Calculated properties

Within DFT (r2SCAN), LiBeF₃ in Ama2 is found to have a high-frequency dielectric constant of 1.62.
double perovskite Ba₂ScTaO₆ in Fm3̄m was studied in DFT (r2SCAN), where its high-frequency dielectric constant equals 4.55, its frequency of the lowest Γ-point optical mode equals 112 cm⁻¹ and its ω_max(Γ) with LO–TO splitting equals 812 cm⁻¹.
Within DFT (r2SCAN), TaO(AsO4) in Pnma is found to have a high-frequency dielectric constant of 3.77, a frequency of the lowest Γ-point optical mode of 41 cm⁻¹, an ω_max(Γ) with LO–TO splitting of 1032 cm⁻¹ and a mean polar phonon frequency of 161 cm⁻¹.
Hg(IO₃)₂ in P2₁/c was studied in DFT (r2SCAN), where its high-frequency dielectric constant equals 4.83.
Within DFT (r2SCAN), AgScS₂ in P3̄m1 is found to have a high-frequency dielectric constant of 9.12.
Within DFT (r2SCAN), Li₅OBr₃ in P4/mmm is found to have a high-frequency dielectric constant of 3.23, a frequency of the lowest Γ-point optical mode of 69 cm⁻¹, an ω_max(Γ) with LO–TO splitting of 619 cm⁻¹ and a mean polar phonon frequency of 140 cm⁻¹.
Within DFT (r2SCAN), Cs₃LiAg₂Te₃ in Amm2 is found to have a high-frequency dielectric constant of 5.19.
Na₃Sc(BO₃)₂ in P2₁/c was studied in DFT (r2SCAN), where its high-frequency dielectric constant equals 2.80, its frequency of the lowest Γ-point optical mode equals 29 cm⁻¹, its ω_max(Γ) with LO–TO splitting equals 1395 cm⁻¹ and its mean polar phonon frequency equals 130 cm⁻¹.